Ra₂BaI₃F₃ (Pmmn, #59); HSE06; calculated lowest direct bandgap 5.19 eV
Re₃BeAlSi₄ (P1, #1); r2SCAN; calculated lowest direct bandgap 0.72 eV